When F on O's site in amorphous InGaZnO4 (cooled at 270 K/ps) is calculated with HSE (remark: a learned potential made the glass; not checked against measurements; the sites that gave a value needn't be typical), the standard deviation over sites of the Fermi level, counted upwards from the conduction band minimum, at which the ion takes two electrons and parts into a neutral O vacancy and a distant ion (charge +1) is 0.21 eV. When the F_O defect in a-In-Ga-Zn-O with a cation ratio of In:Ga:Zn = 2:1:1 is calculated with HSE06 (relaxed in HSE06) (remark: a learned potential made the glass; not checked against measurements), the standard deviation over sites of the Fermi level, counted upwards from the conduction band minimum, at which the ion takes two electrons and parts into a neutral O vacancy and a distant ion (charge +1) is 0.11 eV. We ran HSE on the F_O defect in a-In-Ga-Zn-O with a cation ratio of In:Ga:Zn = 4:2:3 (remark: a learned potential made the glass; not checked against measurements; some of the neutral vacancies are shallow in r2SCAN, and may ionise in a larger cell) and found that its standard deviation over sites of the Fermi level, counted upwards from the conduction band minimum, at which the ion takes two electrons and parts into a neutral O vacancy and a distant ion (charge +1) is 0.15 eV.